First-principles data

Crystal & System & Functional & Remark & Result \\
\hline
bare a-InGaZnO₄ & Sn atom (bonded to 4 N, and to 2 O of the surface) of intact adsorbed Sn(NMe2)4, surface coverage 0.86 nm⁻² & r2SCAN+rVV10 & one small patch, and a learned potential made the glass & minimum bond distance r_min(Sn–N) 2.07 Å; distance from Sn to its farthest bonded N neighbor 2.39 Å; shortest Sn–O_surf bond distance 2.08 Å; d_max(Sn–O) to the surface 2.28 Å; vertical offset Δz from the highest non-H atom of the pre-adsorption surface 0.5 Å \\
hydroxylated α-cristobalite SiO₂(101) (single silanols, 4.9 OH/nm²) & surface O atom (bonded to H and Si, and to Y of the adsorbate; 0.1 Å above the adsorbate-free surface's top heavy atom) beside intact adsorbed YCp3, surface coverage 0.61 nm⁻² & HSE06 ΔSCF on r2SCAN+rVV10 geometries & its lab check passed, but had no case like this & O 1s core ionization energy (relative to the vacuum level of the surface with no adsorbate, calibrated using one experimental peak) 538.71 eV; O 1s binding energy shift relative to the substrate peak 0.76 eV \\